Task: estimate the harmonic transition-state theory on rev-vdW-DF2 result for the reaction Ru(cymene)(tmm)* → Ru(CH2C(CH)CH2)(cymene)* + H* on Ru(0001) precovered with 5.0 O per nm² (1.59 nm² cell, cymene: p-cymene, tmm: trimethylenemethane) (remark: this method missed its lab check on clean surfaces' barriers; the barrier may be too low, as DFT didn't follow the whole path; may be too fast, as any rise to the separated fragments isn't counted).
Answer: log10 of the forward rate constant in s⁻¹ (200 °C) 8.9, log10 of the forward rate constant in s⁻¹ (300 °C) 9.7 and log10 of the forward rate constant in s⁻¹ (400 °C) 10.2